{"compound": "molybdenum cluster (n = 2) on a graphene support", "system": "energetically preferred 3D or upright adsorption geometry", "method": "r2SCAN+rVV10", "shortest intracluster Mo–Mo distance [angstrom]": 2.03, "minimum distance to surface C atoms [angstrom]": 2.56, "Σq_Bader over the cluster atoms [e]": 0.26, "net spin magnetisation of the cluster by Hirshfeld partitioning [Bohr magnetons]": 0.4, "adhesion energy relative to the free cluster frozen in its supported geometry (positive = bound) [eV]": 0.55}
{"compound": "reaction tmm* → CH2C(CH)CH2* + H* on Ru/Si-terminated CsCl-type RuSi(110)", "system": "tmm: trimethylenemethane", "method": "rev-vdW-DF2", "d(C–H) at the transition state for the bond being cleaved [angstrom]": 1.69, "magnitude of the imaginary frequency at the transition state in the rigid-slab approximation [1/cm]": 804, "transition-state net Bader charge of the adsorbate [e]": -1.40, "zero-point energy contribution to the forward activation barrier [eV]": -0.15}
{"compound": "non-crystalline In–Ga–Zn oxide with [In]:[Ga]:[Zn] = 1:1:4", "system": "In atom (bonded to 5 O at 2.09 to 2.19 Å), sample 3, generated by quenching, no defect introduced", "method": "r2SCAN with semicore states", "remark": "such values missed their lab check, which had only other elements; a learned potential made the glass", "¹¹⁵In quadrupole coupling C_Q (eQV_zz/h) [MHz]": -145}
{"compound": "reaction AlH(Me-amd)* → Al(Me-amd)* + H* on Ru(0001)", "system": "Me-amd: N,N'-dimethylacetamidinate", "method": "RPBE//rev-vdW-DF2", "remark": "this method puts whole depositions too far uphill", "reaction energy at infinite separation of the adsorbed species [eV]": 1.06}
{"compound": "2L Ga₂Se₃ (α-In₂Se₃ type, fourfold sides outward, AbBcA BaCcB)", "system": "stacking listed bottom to top, anions in uppercase", "method": "rev-vdW-DF2", "remark": "not checked against measurements", "electrostatic potential difference (vacuum above minus vacuum below) [mV]": 54.2, "rigid-layer shear (C) mode frequency [1/cm]": 13.2, "wavenumber of the rigid-layer breathing mode [1/cm]": 22.8, "electrostatic potential offset Δφ of the upper layer relative to the lower (averaged over atomic positions) [mV]": 51.6}
{"compound": "the reaction CHNH2* → CHNH* + H* on Ni/Si-terminated NiSi(010) (axes b < a < c)", "method": "rev-vdW-DF2", "remark": "this method missed its lab check", "energy barrier for the surface reaction from the adsorbed initial state [eV]": 0.85}
{"compound": "isolated neutral Ge–I atom pair", "system": "lowest-energy electronic solution found, vs. two non-interacting atoms", "method": "scalar-relativistic ωB97M-V", "remark": "not checked against measurements", "interaction energy ΔE_int at 0.3 Å [eV]": 10089.1, "interaction energy ΔE_int at 0.35 Å [eV]": 6825.9, "interaction energy ΔE_int at 0.4 Å [eV]": 4807.8, "interaction energy ΔE_int at 0.45 Å [eV]": 3382.7, "interaction energy ΔE_int at 0.5 Å [eV]": 2437.8, "interaction energy ΔE_int at 0.6 Å [eV]": 1370.9}
{"compound": "diffusion of the interstitial O along the Σ5 (310)[001] symmetric tilt grain boundary in CsCl-type IrAl", "method": "r2SCAN", "remark": "not checked against measurements", "diffusion barrier along [001] [eV]": 0.93, "diffusion barrier along [13̄0] [eV]": 3.69, "lowest activation energy for migration along the boundary minus that in the bulk [eV]": 0.67, "migration barrier in the easiest direction minus the bulk's, plus the segregation energy [eV]": -2.55}
{"compound": "aqueous conversion of [Cu(C3H6NO2)(H2O)4]⁺ (octahedral, doublet, ligand bound by 1 amine N and 1 carboxyl O) to [Cu(C3H6NO2)(H2O)3]⁺ (square pyramidal, doublet, ligand bound by 1 amine N and 1 carboxyl O)", "system": "balanced by liquid water; ligand, in any protonation state: β-alaninate", "method": "ωB97M-V/SMD//B3LYP-D4 with no outer waters", "remark": "not checked against measurements", "ΔG° at 25 °C [kJ/mol]": -0.3}
{"compound": "α-quartz SiO2", "space_group": "P3221", "system": "Ga on Si's site next to interstitial H, charge -1, spin 1/2, about C1 symmetry, nucleus: O with 2 Si at 1.61 to 1.62 Å, 3.27 Å from the atom with the most spin", "method": "HSE06", "remark": "this charge is never the stable one", "¹⁷O HFC principal value A_ii (lowest in magnitude) [MHz]": -13.4, "¹⁷O HFC principal value A_ii (second largest in magnitude) [MHz]": -13.5, "principal component of A(¹⁷O) with the largest absolute value [MHz]": -18.2, "core-polarization contribution to the ¹⁷O isotropic hyperfine coupling constant [MHz]": 0.81}
{"compound": "CF₂ on the bare (111) surface of bixbyite In₂O₃", "system": "molecular adsorption, coverage 0.56 nm⁻²", "method": "r2SCAN+rVV10", "remark": "electrons probably enter the slab's conduction band, so it's sensitive to the cell and method; a lower structure may have been missed; a bond of the surface opens", "net Bader charge of the adsorbate [e]": 0.98, "adsorption-induced change in vacuum level, ΔE_vac [eV]": -0.20}
{"compound": "TeZn", "space_group": "F4̄3m, #216", "system": "W at an interstitial site, optimal growth conditions for doping, W at 0 eV on a chemical-potential scale where the pure element is 0", "method": "r2SCAN+rVV10 with HSE06 band edges", "remark": "a lower state may be missing; not checked against measurements", "midgap formation energy [eV]": 5.45}
{"compound": "B2 LuMg", "system": "geometry optimized at the r²SCAN level", "method": "r2SCAN with spin–orbit coupling + Boltzmann transport with a constant mean free path", "remark": "not checked against measurements", "three-axis average of the transverse orbital MR at a field-mean free path product of 100 T nm [%]": 0.84, "three-axis average of the transverse orbital MR at a field-mean free path product of 1000 T nm [%]": 23, "orbital Δρ/ρ (B ∥ I, three-axis average, Bℓ = 100 T nm) [%]": 0.25, "orbital Δρ/ρ (B ∥ I, three-axis average, Bℓ = 1000 T nm) [%]": 5.2}
{"compound": "gas-phase dissociative ionization e⁻ + PH2(SiMe3) → PH2 + SiMe3⁺ + 2 e⁻", "method": "B2GP-PLYP-D3(BJ)//ωB97X-D3(BJ)", "remark": "not checked against measurements", "thermodynamic threshold energy at 0 K [eV]": 9.33}
{"compound": "IrO₂* → IrO* + O* on Ir(211)", "method": "RPBE//rev-vdW-DF2", "remark": "this method puts whole depositions too far uphill", "reaction energy at infinite separation of the adsorbed species [eV]": -1.19}
{"compound": "clean (110)-oriented RuAl surface", "system": "Cl atom (in Cl3OW; bonded to W) of reacted WOCl4 (split into Cl3OW (on Al and Ru) and Cl (on Al and Ru)), areal coverage of 1.00 per square nanometer", "method": "r2SCAN on r2SCAN+rVV10 geometries", "remark": "other products may be lower", "initial-state Bader charge of Cl (no core hole) [e]": -0.53, "final-state Bader charge of Cl, including the core-hole charge [e]": 0.04, "extra electrons in the adsorbate's Bader volumes with the core hole relative to the ground state (overestimate of charge transfer)": 0.85}
{"compound": "polar orthorhombic (Pca21) HfO2", "system": "clamped to the polar phase's (101) plane at -1% biaxial strain, in its own lowest orientation", "method": "r2SCAN+rVV10", "remark": "not checked against measurements", "total energy relative to the ferroelectric orthorhombic (Pca2_1) film [meV per formula unit]": 0.0}
{"compound": "gaseous ZnEt(nPr)", "system": "name: ethyl(propyl)zinc", "method": "binary-encounter-Bethe (BEB) theory on Hartree-Fock orbitals with an ωB97M-V threshold", "remark": "not checked against measurements", "total electron ionization cross section at 10 eV [Å²]": 0.256, "total electron ionization cross section at 12 eV [Å²]": 0.742, "total electron ionization cross section at 15 eV [Å²]": 2.30, "total electron ionization cross section at 20 eV [Å²]": 5.98, "total electron ionization cross section at 30 eV [Å²]": 11.3, "total electron ionization cross section at 50 eV [Å²]": 15.8}
{"compound": "amorphous MoO₃ with 4.1 OH/nm² (model of the native oxide on Mo)", "system": "HfI4 adsorbed, in-plane cell area 1.46 nm², pressure of the gas 10 Pa", "method": "transition-state theory on rev-vdW-DF2//r2SCAN+rVV10", "remark": "not checked against measurements; includes a rearrangement of the surface; one patch of a glass that a learned potential made", "common logarithm of the fraction of sites occupied by the intact molecule at equilibrium at 250 °C, disregarding reactions": -3.5}
{"compound": "interface-adjacent O vacancy in the SiO₂/4H-SiC(112̄0) heterostructure", "system": "d = 3.0 Å from interface 2 into a-SiO₂, local coordination 2 × Si", "method": "r2SCAN", "remark": "one site in one model; a metastable level in HSE06; the same calculation in HSE06 missed its lab check", "position of the +2/+1 charge transition level relative to the valence-band maximum of 4H-SiC [eV]": 0.15}
{"compound": "PSG with a 1:8 P:Si atomic ratio (modeled as Si₃₂P₄O₇₄)", "system": "reaction P=O + HF → P(F)-OH of one molecule with one P=O bond, bond with the minimum transition-state energy among those sampled", "method": "r2SCAN+rVV10", "remark": "barely checked against measurements; the glass is a bond-switching model; probably about 0.2 eV too low, to judge by coupled cluster on molecules", "barrier to reaction from the molecule's energetically most favourable state beside the bond [eV]": 0.63}
{"compound": "post-reaction complex for the gas-phase silyl transfer WBr₅ + SiH₄ → W(SiH₃)Br₄ + HBr", "system": "calculated as a doublet", "method": "ωB97X-D3(BJ)", "net spin population on the first reactant fragment": 1.00}
{"compound": "ReO₂Br⁺ + O + 2e⁻ channel in electron ionization of gaseous ReO₃Br", "method": "ωB97M-V//ωB97X-D3(BJ)", "remark": "not checked against measurements", "thermodynamic threshold energy at 0 K [eV]": 15.45}
{"compound": "(111)-oriented silicon in which every top surface atom carries one H atom", "system": "etch step (*Si)GeH2(OH) + HCl(g) → *SiH + GeH2Cl(OH)(g) (HCl breaking the last Ge-Si back bond), A_cell = 1.15 nm²", "method": "r2SCAN+rVV10", "remark": "this method missed its lab check on barriers", "ΔE‡ relative to the adsorbed reactants [eV]": 1.71, "transition-state energy relative to the separated reactants [eV]": 1.28, "reverse barrier from the adsorbed products [eV]": 1.87}
{"compound": "single Pd atom on freestanding 1H-NbS₂ monolayer with one S vacancy in the top S layer", "method": "RPBE on rev-vdW-DF2 geometries", "remark": "the same calculation in r2SCAN+rVV10 missed its lab check", "adsorption energy at the most stable site, relative to the isolated atom (positive = bound) [eV]": 2.74, "penetration transition-state energy vs. free atom [eV]": -0.85, "relative energy of the deepest site (zero: adatom on pristine sheet) [eV]": -0.29, "E_TS for penetration vs. adatom on the pristine sheet [eV]": 1.60}
{"compound": "amorphous In-Ga-Zn oxide (In:Ga:Zn = 4:2:3)", "system": "O atom (bonded to 2 In and 1 Ga; 2.92 Å from the defect) at an O vacancy holding one H (charge +1; as H on metal; the missing O was bonded to 1 In, 1 Ga and 1 Zn; nearest metals Ga at 1.8 Å, In at 2.1 Å, Zn at 2.4 Å, In at 3.2 Å and Zn at 3.3 Å)", "method": "LAK on r2SCAN geometries", "remark": "such values missed their lab check; a learned potential made the glass", "¹⁷O C_Q [MHz]": 4.09}
{"compound": "reaction 3 Rh(Me-amd)(CO)2(g) + 4 SiH4(g) → Rh3Si4(s) + 3 CH3NCCH2(g) + 3 HCN(g) + 6 CO(g) + 25/2 H2(g)", "system": "Me-amd: N,N'-dimethylacetamidinate", "method": "optB88-vdW//rev-vdW-DF2", "remark": "this method missed its lab check, putting depositions too far uphill", "ΔE_el for the reaction [eV]": 8.58, "Gibbs reaction energy at 200 °C, all gases at 1 bar each [eV]": -4.33, "Gibbs reaction energy at 300 °C, all gases at 1 bar each [eV]": -6.60, "Gibbs reaction energy at 400 °C, all gases at 1 bar each [eV]": -8.91}
{"compound": "the first intermediate in the aqueous cleavage of the Ge-O bond of Ge(OH)3-OGe(OH)3 (a cluster model of GeO2) by NH2OH (by its O)", "system": "3 further explicit waters, etchant at 1 mol/L, associative path; at this point: adduct", "method": "ωB97M-V/SMD//B3LYP-D4", "Wiberg index of the scissile Ge–O bond to the leaving group": 0.68, "charge of the central Ge in Knizia's intrinsic atomic orbital scheme [e]": 1.72, "intrinsic atomic orbital (IAO) charge of the departing oxygen [e]": -0.95}
{"compound": "ordered Hf₀.₅Zr₀.₅O₂", "space_group": "Pc, #7", "system": "complex formed by the O vacancy and H at an interstitial site, polar orthorhombic phase, Hf and Zr in alternate (001) planes, charge -3, at a 3-fold site of O, C1 symmetry, local vibrational mode: the 3rd highest of 3", "method": "r2SCAN", "remark": "may lie within the host's longitudinal optical band", "fraction of the mode's kinetic energy localized on the defect's H atom": 0.87}
{"compound": "clean W(110)", "system": "ordered monolayer of the sulfonic acid C12H26O3S (R-SO3H → RSO3* + ½ H2, R = dodecyl), 3.54 × 10¹⁴ molecules/cm², 1 per cell", "method": "rev-vdW-DF2", "remark": "this kind of calculation missed its lab check; such changes were mostly too negative", "work function shift ΔΦ on coating [eV]": -3.10}
{"compound": "non-crystalline In–Ga–Zn oxide with [In]:[Ga]:[Zn] = 5:1:6", "system": "O atom (neighbours Ga at 1.85 Å (which has 4 O), Zn at 2.03 Å (4 O), In at 2.13 Å (5 O); 3.26 Å from the defect) at an O vacancy (charge +2; the missing O was bonded to 3 In; nearest metals In at 2.3 Å, In at 2.5 Å, In at 3.0 Å, In at 3.2 Å and In at 3.3 Å)", "method": "r2SCAN", "remark": "not checked against measurements; a learned potential made the glass; includes a lasting rearrangement of the glass; without the cell's charged background, about 0.2 eV higher per unit of positive charge; with the core hole its sign may differ", "initial-state O 1s core-level shift (CLS) from the mean O binding energy in the defect-free film [eV]": -0.15, "initial-state chemical shift of the O 1s XPS binding energy from the same atom's defect-free value [eV]": -0.79}
{"compound": "added hydrogen atom in amorphous Ti₃₅Al₁₅N₅₀", "system": "averaged over cells, tunneling neglected", "method": "RPBE + harmonic transition-state theory on rescaled r2SCAN geometries and vibrations", "remark": "not checked against measurements; one hop may have a higher saddle; for H in metallic glasses such barriers are mostly above the measured ones; a learned potential made the glass; may be off by several orders of magnitude", "log10 diffusivity (m²/s, 25 °C)": -36.7, "log10 diffusivity (m²/s, 100 °C)": -30.6, "log10 diffusivity (m²/s, 400 °C)": -19.7}